Simulation summary

pristine am-InGaZnO4 surface, surface O atom (bonded to Ga, Zn and In, and to In of the adsorbate; 1.9 Å below the adsorbate-free surface's top heavy atom) beside intact adsorbed In(NMe2)3, adsorbed at an areal density of 0.86/nm² | r2SCAN+rVV10 (remark: one small patch, and a learned potential made the glass) | r(O-Ga) 1.94 Å | r(O-Zn) 2.00 Å | r(O-In) 2.19 Å | interatomic distance of the O-In bond (substrate to adsorbate) 2.18 Å
hydroxylated α-cristobalite SiO2(101) (single silanols, 4.9 OH/nm²), O atom (in C6H19GaHfN3O2; bonded to Ga and Hf) of the adsorbed product of the step Ga-O-H* + Hf(NMe2)4 → Ga-O-Hf(NMe2)3* + HNMe2 (earlier: GaMe3 binds at O-H and loses Me as CH4, then H2O replaces the grafted group's Me with OH, releasing CH4 (twice)), adsorbed at an areal density of 0.61/nm² | r2SCAN+rVV10 (remark: the product may have lower forms) | r(O-Ga) 1.77 Å | r(O-Hf) 1.92 Å | vertical offset Δz from the highest non-H atom of the pre-adsorption surface 2.1 Å